Computed values

Ti6CO2 (Pnnm), (001) facet, 17.8 Å film; r²SCAN+D3(BJ)-ATM; vacuum work function 3.1 eV
Zr8NO2, (10-10) thin film, about 12 Å thick (on the ordered crystal's own axes), with Se for the outermost O; PBEsol; vacuum work function 3.5 eV
CuAuBa2 (Fm-3m), (110) facet, 8.2 Å film; HSE06; vacuum work function 2.3 eV
Sc2FeAl4Ge2 (I4/mmm), (100) surface, 8.0 Å film; EV93 (remark: doubtful); vacuum work function 3.8 eV
CuAuLa2, (110) thin film, about 8 Å thick (on the ordered crystal's own axes); HSE06 (remark: doubtful: this k-mesh is coarse for a metal); vacuum work function 3.0 eV
Ta2WSi2 (P4/mbm), (101) surface, 12.4 Å film; HISS; vacuum work function 4.1 eV
Mo3TaS4Se4, P(S) defect (site 2 of 4) in a sheet, 1 in 12; vdW-DF-C09 (remark: doubtful); vacuum work function 5.6 eV
Hf2TaRu (P4/mmm), (110) surface, 4.5 Å film; HSE06; vacuum work function 3.9 eV